Computed values

Formula & Case & Functional & Remark & a_iso for ⁶⁹Ga [MHz] & Smallest-magnitude ⁶⁹Ga A-tensor principal value [MHz] & Principal ⁶⁹Ga hyperfine coupling constant of intermediate magnitude [MHz] & Principal ⁶⁹Ga HFCC (largest in magnitude) [MHz] \\
\hline
amorphous InGaZnO_x (In/Ga/Zn molar ratio 2/1/1) & Ga atom (neighbours O at 1.87, 1.92, 1.96 and 2.07 Å; nearest metal Zn at 2.94 Å; 1.86 Å from the defect) with the most spin in its sphere at an O vacancy (charge +1; the missing O was bonded to 1 In, 2 Ga and 1 Zn; nearest metals Ga at 1.8 Å, Ga at 1.9 Å, In at 2.2 Å, Zn at 2.2 Å and In at 3.7 Å) & LAK on r²SCAN geometries & not checked against measurements; a learned potential made the glass; the isotropic part lacks core polarization; this form is never the stable one in HSE06 & 598 & 559 & 562 & 674 \\